First-principles data

With transition-state theory on rev-vdW-DF2//r²SCAN+rVV10, we obtain for the reaction [C6H6N]* + AlHMe2 → Me* + [C6H6N]AlHMe* (AlHMe2 = hydridodimethylaluminium) at a full inhibitor layer of aniline (bound by aniline → C6H6N* + ½ H2; 4.5 per nm²), less one molecule per cell, on clean TiN (100) facet (surface cell area 1.78 nm², p = 10 Pa) (remark: not checked against measurements; a lower path may exist; from a constrained structure, not a true saddle; its electronic state is in doubt; the top may be a constrained point on the way into the layer; the top of the way in, as none of the reaction's own was located; with estimated vibrations) an Arrhenius activation energy at 250 °C, relative to the adsorbed state of 1.67 eV, a log10 of the rate constant from the adsorbed state in s⁻¹ at 250 °C of 0.0 and a log10 of the forward rate per site in s⁻¹ at 250 °C, ignoring the reverse reaction of -0.1.

Calculations on the reaction Cl* + Hf(NEtMe)4 → NEtMe* + HfCl(NEtMe)3 (Hf(NEtMe)4 = tetrakis(ethylmethylamido)hafnium) on Cl-terminated α-cristobalite SiO₂(101) (4.9 Cl/nm²) (surface cell area 1.63 nm², p = 10 Pa) with transition-state theory on ωB97M-V//r²SCAN+rVV10 (remark: r2SCAN+rVV10 missed its lab check on sticking probabilities; a lower path may exist) yield an Arrhenius activation energy at 250 °C, relative to the adsorbed state of 0.88 eV, a log10 of the rate constant from the adsorbed state in s⁻¹ at 250 °C of 2.4, a log10 of the reverse rate constant in s⁻¹ at 250 °C of 6.8 and a log10 of the reactive uptake coefficient at 250 °C of -10.1.